Simulation summary

Formula & Space group & System & Method & Remark & ⁶⁹Ga quadrupole coupling constant [MHz] & ∫(ρ↑ − ρ↓) dV over the atom's Voronoi cell [electrons] \\
\hline
wurtzite GaN & P63mc & Mn on Ga's site, charge +2, spin 1, about C3v symmetry, nucleus: Ga with 4 N at 1.92 to 2.05 Å, 3.21 Å from the atom with the most spin, mean of 9 alike & r2SCAN on HSE06 geometries & - & 29.4 & 0.009 \\
beta-Ga2O3 & - & Al_{Ga}–O_{i} pair, charge -1, spin 1/2, on the Ga site with 6 O at a mean 2.00 Å, about C1 symmetry, nucleus: Ga with 5 O at 1.86 to 1.99 Å, 1.99 Å from the atom with the most spin & DD-PBE0 on HSE06 geometries & this charge is never the stable one & -16.8 & -0.010 \\
InGaZnO4 & P2/m & N on O's site next to a vacancy of Zn, Ga and Zn ordered in rows, charge -2, spin 1/2, on the O site with 2 Ga and 2 Zn at a mean 2.03 Å, about Cs symmetry, nucleus: Ga with 4 O at 1.89 to 2.05 Å and 1 N at 1.90 Å, 1.9 Å from the atom with the most spin, mean of 2 alike & PBEsol on HSE06 geometries & - & -19.9 & -0.005 \\